Computed values

compound & system & method & remark & result \\
\hline
pyridine adsorbed on bare Ge(111), with adatoms and rest atoms (2×2) & coverage 0.60 per nm², intact & r²SCAN+rVV10 & - & net QTAIM charge of the adsorbate 0.08 e; vacuum-level change caused by the adsorbate -0.97 eV \\
carbon interstitial (C_i) in the vicinity of the SiO$_2$–4H-SiC(1-100) interface & 1.0 Å into the amorphous SiO2 from interface 2, bonded to 1 C + 3 Si at charge +2, bonded to 1 C + 2 Si at charge -2, Fermi level at the VBM of 4H-SiC, against graphite & r²SCAN & one site in one model; includes a wider rearrangement of the stack; the defect moves or rebonds away from this site; not converged with the cell's size; not checked against measurements & defect formation energy in charge state 0 1.09 eV \\
single C atom inserted into amorphous Ru$_{80}$P$_{20}$ & in one cell, at the highest saddle of the easiest endless path, with nearby atoms Ru 1.87, Ru 1.91, Ru 2.09, Ru 2.16, Ru 2.26, Ru 2.36 Å away & r²SCAN & a learned potential made the glass & magnitude of the imaginary mode of C in a rigid host, lowest of three modes 198 cm^-1; second-highest of the three vibrational frequencies of C in the frozen host 400 cm^-1; carbon vibrational wavenumber in the fixed host (highest of three modes) 877 cm^-1 \\
fluorinated wurtzite ZnO(10-10), with 11.9 F per nm² & surface Zn atom (bonded to O and 2 F, and to O of the adsorbate; 0.3 Å below the adsorbate-free surface's top heavy atom) beside intact adsorbed acetylacetone (enol), coverage 0.75 per nm² & r²SCAN ΔSCF on r²SCAN+rVV10 geometries & its lab check passed, but had no case like this; the surface is metastable, as it has a lower form; its calibration, in a metal, may not carry over; at best metastable, as a reacted form is lower; a bond of the surface opens & binding energy E$_b$ of the zinc 2p3/2 level with respect to the vacuum level of the surface without adsorbates (calibrated to one measured line) 1028.48 eV \\
gallium zinc oxide (amorphous, 5 Ga per 1 Zn) & O atom (bonded to 2 Ga and 1 Zn; to 3 Ga and 1 Zn without the defect; 2.91 Å from the defect) at an O vacancy (charge 0; the missing O was bonded to 2 Ga and 1 Zn; nearest metals Zn at 1.6 Å, Ga at 1.7 Å, Ga at 1.7 Å, Ga at 3.2 Å and Ga at 3.7 Å) & LAK on r²SCAN geometries & such values missed their lab check; a learned potential made the glass & ¹⁷O quadrupolar coupling constant C_Q 4.01 MHz \\
a shorted capacitor of wurtzite Al0.67Sc0.33N (0001) between Ru(0001) electrodes & 8 cation planes thick, ordered alloy with zigzag chains of the rarer cation, hcp Ru strained to fit the film, abrupt single-domain model, with 2/3 N added for each outermost cation at its top interface, at the top electrode & LDA on r²SCAN+rVV10 geometries & the same calculation in r2SCAN+rVV10 missed its lab check; includes any change in the interface's bonding & n-type Schottky barrier for P away from the electrode relative to P toward it 0.25 eV \\
TMS-capped α-cristobalite SiO$_2$(101) (2.4 OTMS/nm², 2.4 OH/nm²) & etch step (*O)Si(CH3)3 + HF(g) + H2O(g) → *OH + H2O(g) + SiF(CH3)3(g) (HF breaking the last Si-O back bond, with H2O as the proton's relay), 1.63 nm^2 surface supercell & rev-vdW-DF2//r²SCAN+rVV10 & r2SCAN+rVV10 missed its lab check on barriers & activation energy E$_a$, referenced to the adsorbed state 1.66 eV; ΔE$_{TS}$ (relative to the separated reactants) 0.27 eV; activation energy of the reverse reaction, measured from the adsorbed products 1.63 eV \\
dimerized Si(100)-(2×1) with one terminal Si-H bond per dimer atom & etch step Br2(g) → Br (held as an anion, near the surface but with no covalent bond to it) + Br (on a further Si and its neighbour Si), with the surface's Si-Si parted (the first reaction of Br2 near the Si-Si dimer bond of (*Si)2(*SiH)SiBr), supercell cross-section 1.18 nm² & RPBE//r²SCAN+rVV10 & r2SCAN+rVV10 missed its lab check on barriers; another bond may react more easily & forward barrier from the adsorbed state 0.53 eV; ΔE$_{TS}$ vs. isolated reactants 0.63 eV; reverse activation barrier -0.13 eV; overall energy barrier (largest rise from any state to a later one) 0.76 eV \\